DFT results

DD-r²SCAN run on HfO2 in Pca2_1, No. 29, substitutional W impurity at the Hf site, in its lowest form at each charge (remark: the supercell may bias an open shell's anisotropy; not checked against measurements) finished: slope of the formation energy with tensile biaxial strain in the (001) plane (charge 0) = 48 meV/%, slope of the formation energy with tensile strain under uniaxial stress along [100] (charge 0) = 22 meV/%